Simulation summary

tetragonal Cl8PdPtRb4 in I4/mmm, tetragonal
functional: revTPSS
remark: doubtful: it includes the strain energy of another functional's geometry
energy of mixing from Rb2PtCl4 and Rb2PdCl4 in the P4/mmm structure: -0.399 meV/atom